{"compound": "beta-molybdenum disilicide", "system": "Crᵢ", "method": "r2SCAN with HSE06 band edges", "remark": "an unsure finite-size correction; a lower state may be missing; less sure for a partly filled d or f shell; a charge may not be stable; this method missed its lab check", "(2+/+) level relative to the valence band maximum [eV]": 0.07, "(2+/+) level's depth below the conduction band minimum [eV]": 0.46, "(+/0) level relative to the valence band maximum [eV]": 0.19, "(+/0) level's depth below the conduction band minimum [eV]": 0.35, "(0/-) level relative to the valence band maximum [eV]": 0.29, "(0/-) level's depth below the conduction band minimum [eV]": 0.24}
{"compound": "vanadium-on-zirconium defect in a suspended monolayer of 1T-ZrSe₂", "method": "HSE06 hybrid DFT", "remark": "such values missed their lab check", "(-/2-) level relative to the valence band maximum [eV]": 1.25, "(-/2-) level's depth below the conduction band minimum [eV]": -0.04, "Fermi-level position of the -1/-2 charge-state transition, with the vacuum level as zero [eV]": -4.93}
{"compound": "HfSiO4", "space_group": "I41/amd", "system": "Zn on Si's site", "method": "HSE06 hybrid DFT", "remark": "the host's gap may be too narrow", "(-/2-) level relative to the valence band maximum [eV]": 1.63, "(-/2-) level's depth below the conduction band minimum [eV]": 5.59}
{"compound": "ZnInGaO₄ (indium gallium zinc oxide)", "space_group": "R3m, rhombohedral", "system": "Nᵢ", "method": "HSE06 hybrid DFT", "remark": "a lower state may be missing; the host's gap may be too narrow; this method missed its lab check", "(3+/2+) level relative to the valence band maximum [eV]": 1.04, "(3+/2+) level's depth below the conduction band minimum [eV]": 1.99, "(2+/+) level relative to the valence band maximum [eV]": 1.48, "(2+/+) level's depth below the conduction band minimum [eV]": 1.56, "(+/0) level relative to the valence band maximum [eV]": 2.22, "(+/0) level's depth below the conduction band minimum [eV]": 0.82}
{"compound": "m-hafnia", "system": "Ti_Hf–Fᵢ complex, global-minimum configuration found for each charge state", "method": "r2SCAN meta-GGA", "remark": "not checked against measurements", "(-/2-) level relative to the valence band maximum [eV]": 3.49, "rate of change with pressure of ET − EV for the (-1/-2) level [meV/GPa]": 25, "d(EC − ET)/dp, -1/-2 level [meV/GPa]": -20}
{"compound": "single Mo vacancy in suspended monolayer 2H-MoS₂ subjected to 4% equibiaxial tension", "method": "r2SCAN+rVV10", "remark": "the carrier is lower when delocalised; such values missed their lab check", "(+/0) level relative to the valence band maximum [eV]": -0.39, "(+/0) level's depth below the conduction band minimum [eV]": 1.27, "Fermi-level position of the +1/0 charge-state transition, with the vacuum level as zero [eV]": -6.30}
{"compound": "Ru interstitial in hydrogenated amorphous silicon carbonitride (a-SiCN:H, 39 at.% H)", "system": "lowest-energy site per supercell, averaged over supercells", "method": "r2SCAN+rVV10 on r2SCAN geometries", "remark": "not checked against measurements; the glass is a bond-switching model", "(2+/+) level relative to the valence band maximum [eV]": 0.56, "(+/0) level relative to the valence band maximum [eV]": 0.94, "(0/-) level relative to the valence band maximum [eV]": 2.67}
{"compound": "ordered In₀.₇₅Al₀.₂₅As", "space_group": "P4̄3m, cubic", "system": "Tiᵢ, atomically ordered alloy", "method": "DD-RSH-CAM", "remark": "a lower state may be missing; spin-orbit coupling matters here, and is left out; less sure for a partly filled d or f shell; this method missed its lab check", "(3+/2+) level relative to the valence band maximum [eV]": 0.35, "(3+/2+) level's depth below the conduction band minimum [eV]": 0.80, "(2+/+) level relative to the valence band maximum [eV]": 0.96, "(2+/+) level's depth below the conduction band minimum [eV]": 0.19}
{"compound": "Ti_W + H adatom pair in a suspended 2H-WS₂ monolayer", "method": "HSE06 hybrid DFT", "remark": "depends on the cell's size; the same atoms are lower as another defect; such values missed their lab check", "(+/0) level relative to the valence band maximum [eV]": -0.08, "(+/0) level's depth below the conduction band minimum [eV]": 2.44, "Fermi-level position of the +1/0 charge-state transition, with the vacuum level as zero [eV]": -6.19}
{"compound": "ordered Hf₀.₅Zr₀.₅O₂", "space_group": "Pc, monoclinic", "system": "V_Zr–Hᵢ complex, ordered alloy, ground-state structure in each charge state", "method": "HSE06 hybrid DFT", "remark": "not checked against measurements", "(-/3-) level relative to the valence band maximum [eV]": 1.71, "rate of change with pressure of ET − EV for the (-1/-3) level [meV/GPa]": 7, "d(EC − ET)/dp, -1/-3 level [meV/GPa]": 4}
{"compound": "interstitial oxygen in amorphous indium gallium oxide (In:Ga = 3:1)", "system": "site relaxing to an O–O peroxide dimer in the 0 charge state, with neighbors Ga at 1.90 Å and In at 2.24 and 2.45 Å on one end, In at 2.18 and 2.28 Å on the other", "method": "r2SCAN meta-GGA", "remark": "a learned potential made the glass; not checked against measurements, and a related check on crystals missed; one site in one model", "(0/2-) level relative to the valence band maximum [eV]": 0.80}
{"compound": "an extra Ga atom in amorphous Si4O5N2", "system": "mean over cells' lowest sites", "method": "r2SCAN meta-GGA", "remark": "not checked against measurements; a learned potential made the glass; charge or spin leaves the guest in some cells", "(2+/+) level relative to the valence band maximum [eV]": 0.25}
{"compound": "monoclinic ZrO2", "space_group": "P21/c", "system": "Zn on Zr's site", "method": "DD-RSH-CAM", "(0/2-) level relative to the valence band maximum [eV]": 2.08, "(0/2-) level's depth below the conduction band minimum [eV]": 4.21}
{"compound": "wurtzite aluminum nitride", "system": "Ge_Al–Nᵢ complex, global-minimum configuration found for each charge state", "method": "r2SCAN meta-GGA", "remark": "not checked against measurements", "(+/0) level relative to the valence band maximum [eV]": 1.37, "rate of change with pressure of ET − EV for the (+1/0) level [meV/GPa]": -8, "d(EC − ET)/dp, +1/0 level [meV/GPa]": 50}
{"compound": "substitutional Mg on the Sn site in freestanding 1T-SnSe₂ monolayer", "method": "r2SCAN+rVV10+SOC", "remark": "one charge is never the lowest in HSE06 (negative U); such values missed their lab check", "(0/-) level relative to the valence band maximum [eV]": 1.00, "(0/-) level's depth below the conduction band minimum [eV]": 0.08, "Fermi-level position of the 0/-1 charge-state transition, with the vacuum level as zero [eV]": -5.30, "(-/2-) level relative to the valence band maximum [eV]": 1.02, "(-/2-) level's depth below the conduction band minimum [eV]": 0.06, "Fermi-level position of the -1/-2 charge-state transition, with the vacuum level as zero [eV]": -5.27}
{"compound": "Al_i in amorphous MgAl₂O₄", "system": "lowest-energy site per supercell, averaged over supercells", "method": "r2SCAN+rVV10 on r2SCAN geometries", "remark": "not checked against measurements; a learned potential made the glass; an electronic state is unsure", "(+/0) level relative to the valence band maximum [eV]": 4.06}